Q: What does SCAN+rVV10 give for Mg2TeS (space group Cm)?
A: The mixing energy relative to MgTe and MgS in the P63mc structure is 56.27 meV atom⁻¹.